{"compound": "GST124", "space_group": "R3m", "method": "LDA", "minimum optical phonon frequency ω_min at the Γ point (imaginary modes negative) [1/cm]": 39.30}
{"compound": "ScPt₂Ni intermetallic", "space_group": "P4/mmm", "method": "r²SCAN+SOC", "net magnetization [μ_B/atom]": 0.15}